Computed values

When a (10-10)-oriented ThNiIn surface in P-62m, No. 189 (12.5 Å film) is calculated with r²SCAN, the mean distance to the nearest neighbour is 2.771 Å, the distance between the film's outermost nuclei is 11.19 Å and the shortest distance between two atoms is 2.618 Å.

When a neutral tungsten-site vacancy in alpha-tungsten diphosphide (36-atom cell) is calculated with rSCAN, the density of states within about 0.4 eV of the Fermi level is 0.283 states/eV per atom.

When CoNiB2 in Amm2, No. 38 is calculated with SevenNet-l3i5 (machine-learned potential), the energy of formation is -0.3 eV per atom.

We ran HSE on a (11-20)-oriented Al2PSb surface in R3m, No. 160 (18.5 Å film) and found that its ionization potential is 5.1 eV.

We ran vdW-DF-C09 on Hf2GeN4 in Imma, No. 74 and found that its mean electron mass is 0.42 electron masses.

When a (11-20) film of YB2 (about 12 Å thick, with Hf for the outermost Y) is calculated with PBE+rVV10L, the work function is 4.2 eV.

We ran r²SCAN on In3Al4GaAs8 in Amm2 and found that its hole mass (harmonic mean over directions) is 0.192 m_e.

When a neutral aluminum-site vacancy (site 1 of 3) in BaSrAl8 in C2/m, No. 12 (30-atom cell) is calculated with GGA-PBE, the mean outward shift of the defect site's first shell of neighbours is -0.102 Å and the largest shift of a host atom is 0.166 Å.

When Sb2SeTe2 in Cm, No. 8 is calculated with PBE+D3(BJ), the lattice constant a is 19.89 Å, the lattice constant b is 4.186 Å, the lattice constant c is 7.224 Å and the β of the conventional cell is 96.83 °.

In the lab, the (110) surface of GaAs (F-43m) shows a surface energy of 0.86 J/m² (zinc-blende, (110) face). When a (110)-oriented zinc-blende gallium arsenide surface (12.1 Å film) is calculated with GGA-PBEsol, the surface energy is 0.7 J/m².

When an isolated sheet of Janus SnSSe (2 layers) is calculated with HSE06@PBE (remark: doubtful), the ionization potential is 6.3 eV.

We ran r²SCAN on the (100) surface of SrCu2Sb2 in P4/nmm (6.8 Å film) and found that its density of states within about 0.2 eV of the Fermi level is 0.362 states/eV per atom.

When Sc5InN6 in Cmmm is calculated with GGA-PBE, the volume is 12 Å³ per atom.

When a (100)-oriented HfCoNiSi2 surface in I-4m2, No. 119 (5.6 Å film) is calculated with PET-OMat-S (machine-learned potential), the surface energy is 2.2 J/m².

We ran r²SCAN on the (11-20) surface of BaSb2O6 in P-31m (5.4 Å film) and found that its electron affinity is 3.2 eV.

We ran revPBE+D3(BJ) on an isolated sheet of La2TeI2 in R-3m, No. 166 (2 layers) and found that its density of states within about 0.2 eV of the Fermi level is 0.476 states/eV per atom.

We ran GGA-PBEsol on a neutral I vacancy (site 2 of 2) in Cs2SnBrI5 in I4mm (36-atom cell) (remark: doubtful) and found that its net spin moment of the cell is 0.267 μB and its largest spin moment on one atom is 0.038 μB.

We ran GGA-PBEsol on Al6GaBP8 in F-43m, No. 216 and found that its volume is 19 Å³ per atom.

When a neutral tellurium-site vacancy (next to 3 Sb and 3 Sn) in a sheet of SnBiSbTe4 (28-atom cell) is calculated with HSE06@PBE, the theoretical widest gap near the Fermi level is 0.316 eV and the theoretical gap between filled and empty levels is 0.210 eV.

When the (11-20) surface of InGaAs2 in P3m1 (4.2 Å film) is calculated with GGA-PBEsol (remark: doubtful: it includes the strain energy of another functional's geometry), the surface energy is 0.4 J/m².

We ran PBE+D3(BJ) on phosphorus incorporated on the germanium sublattice (next to 3 Ge and 1 Sn) in SnGe3 in P63mc, No. 186 (1 in 24) (remark: doubtful) and found that its net spin moment of the cell is 0.435 μB and its largest spin moment on one atom is 0.040 μB.

When a (110)-oriented ScNbGa2 surface in P4/mmm, No. 123 (8.2 Å film) is calculated with GGA-PBEsol, the density of states within about 0.2 eV of the Fermi level is 0.769 states/eV per atom.

Experimentally, bulk SiC (β (cubic, 3C), F-43m) has a band gap of 2.3 eV. We ran HSE06@PBE on a (110)-oriented 3C-silicon carbide surface in F-43m, No. 216 (6.2 Å film, hydrogen-capped) and found that its theoretical band gap is 3.4 eV.

We ran r²SCAN on a (110)-oriented W6Mo surface in C2/m, No. 12 (4.3 Å film) and found that its density of states within about 0.2 eV of the Fermi level is 0.872 states/eV per atom.